DFT results

Formula; Space group; System; Method; Computed band-gap energy [eV]; lab value
Mn2CoGe; F-43m; -2% biaxial strain in the (001) plane; HSE06; 0.00; -
tetragonal HfCuGeSi; P4/nmm, no. 129; -; HSE06; 0.00; -
tetragonal SrPdAs; I41md, no. 109; -; mBEEF; 0.00; -
orthorhombic CuCrO2; Cmcm, no. 63; at 4.5 GPa; DD-r2SCANH; 2.84; CuCrO2 (R-3m) at ambient pressure: band gap 3.2 eV
rhombohedral ordered CdS0.2Te0.8; R3m, no. 160; on the lattice of Hg5STe4; HSE06; 1.09; -
Zn3SeTe2; P-4m2; -; r2SCANh; 2.08; -
hexagonal GaAl5; P-6m2, no. 187; -; HSE12s; 0.00; -
tetragonal AlB2N3; I-4m2, no. 119; -; PBEsol+D3(BJ); 3.02; -